Relaxed structures from a DFT study of Co on Ti's site in TiO2 (P42/mnm)

They can include metastable forms, forms that only their symmetry keeps from distorting, and reference structures, such as a clean host or a free molecule. Many lattices were held, and may come from another functional. Learned potentials proposed many of the starting structures, and made any amorphous part.

A supercell with the defect (1 Co, 96 O and 47 Ti atoms, charge -2, net moment 3 μB), relaxed in HSE06:
144
Lattice="0 9.1924 8.8595 9.1924 0 -8.8595 0 9.1924 -8.8595" pbc="T T T"
O 7.781 7.782 -14.76
Ti 9.191 9.191 -14.816
O 8.304 5.495 -13.292
O 5.495 8.305 -13.292
O 8.295 10.09 -13.262
Ti 9.191 9.192 -11.871
Ti 9.156 4.555 -11.812
O 7.785 7.785 -11.802
Ti 4.558 9.153 -11.816
O 6 10.601 -11.805
O 7.784 12.385 -11.806
Ti 6.91 11.461 -10.356
O 8.299 5.488 -10.331
Ti 6.896 6.902 -10.342
O 5.488 8.298 -10.332
O 3.701 10.081 -10.34
O 8.291 10.092 -10.322
O 5.489 12.896 -10.338
O 8.304 14.683 -10.341
Co 9.191 0.001 -8.86
O 7.792 3.18 -8.859
O 6.002 6.003 -8.86
O 3.18 7.794 -8.86
O 7.787 7.787 -8.86
Ti 4.619 9.214 -8.857
Ti 9.191 9.189 -8.857
O 5.988 10.596 -8.86
O 7.788 12.396 -8.859
Ti 9.16 13.749 -8.857
Ti 6.944 2.258 -7.401
O 5.484 3.709 -7.377
O 3.708 5.484 -7.377
O 8.299 5.489 -7.387
Ti 2.249 6.935 -7.4
Ti 6.894 6.898 -7.376
O 5.488 8.298 -7.388
O 3.702 10.08 -7.378
O 8.291 10.092 -7.397
Ti 2.276 11.479 -7.403
Ti 6.911 11.466 -7.362
O 5.489 12.895 -7.381
O 8.304 14.683 -7.378
Ti 6.906 16.103 -7.405
O 8.252 0.942 -7.264
O 0.94 8.251 -7.265
O 5.973 1.415 -5.887
O 3.191 3.191 -5.906
O 7.778 3.22 -5.887
Ti 4.598 4.598 -5.946
Ti 9.16 4.566 -5.903
O 1.415 5.973 -5.888
O 6.001 6.002 -5.907
O 3.219 7.778 -5.888
O 7.785 7.785 -5.916
Ti 4.552 9.154 -5.905
O 1.411 10.603 -5.901
O 6 10.601 -5.913
O 3.196 12.389 -5.891
O 7.784 12.385 -5.913
Ti 4.595 13.785 -5.916
O 5.996 15.188 -5.891
O 8.295 10.09 -4.456
Ti 6.868 11.515 -4.455
Ti 2.322 16.062 -4.451
Ti 2.314 2.316 -4.408
Ti 6.873 2.329 -4.404
O 5.493 3.7 -4.426
O 3.699 5.493 -4.426
O 8.305 5.495 -4.427
Ti 2.322 6.866 -4.402
Ti 6.889 6.889 -4.413
O 0.897 8.295 -4.403
O 5.495 8.305 -4.427
O 3.697 10.08 -4.432
Ti 2.31 11.499 -4.443
O 0.888 12.89 -4.432
O 5.493 12.892 -4.434
O 3.699 14.686 -4.434
Ti 6.885 16.072 -4.446
O 3.197 3.196 -2.969
O 5.996 5.996 -2.969
O 7.782 7.781 -2.959
Ti 4.639 9.226 -2.954
O 5.973 10.607 -2.972
O 3.191 12.383 -2.953
O 7.777 12.412 -2.972
Ti 0.036 13.821 -2.953
O 1.415 15.166 -2.972
O 6.001 15.194 -2.954
O 3.219 16.97 -2.972
Ti 4.603 4.604 -2.941
O 1.409 6 -2.946
O 3.193 7.783 -2.946
O 1.408 10.6 -2.943
Ti 4.594 13.79 -2.913
O 8.251 10.135 -1.595
O 0.94 17.444 -1.595
O 0.889 3.702 -1.481
O 3.703 5.49 -1.478
Ti 2.279 6.918 -1.496
Ti 6.916 6.908 -1.452
O 0.901 8.292 -1.462
O 5.491 8.304 -1.481
O 3.705 10.086 -1.472
Ti 2.294 11.484 -1.479
Ti 6.936 11.451 -1.456
O 0.894 12.896 -1.472
O 5.484 12.901 -1.483
O 3.708 14.676 -1.483
Ti 2.248 16.129 -1.456
Ti 2.286 2.283 -1.45
O 1.446 1.447 0
O 3.202 3.203 0
Ti 0.03 4.637 -0.001
Ti 4.597 4.596 -0.001
O 1.404 5.989 0
O 5.991 5.99 0
O 7.746 7.746 0
O 3.204 7.789 0
Ti 4.568 9.17 -0.001
O 1.405 10.598 0
O 6.012 10.592 0
O 3.19 12.383 -0.001
Ti 4.593 13.787 0.001
O 1.399 15.205 0
O 0.889 3.702 1.482
O 3.703 5.49 1.479
Ti 2.286 6.918 1.5
O 0.9 8.293 1.463
O 5.492 8.304 1.481
O 3.704 10.087 1.472
Ti 2.293 11.482 1.487
O 0.893 12.897 1.472
O 1.408 5.999 2.946
O 3.192 7.783 2.946
O 1.407 10.599 2.942
Ti 0.004 9.194 3.013
Ti 4.64 9.235 2.957
Ti 0.033 13.824 2.955
O 0.898 8.295 4.403
O 3.698 10.08 4.433
O 0.888 12.89 4.433
O 1.411 10.603 5.901
Ti 0.001 9.2 5.959
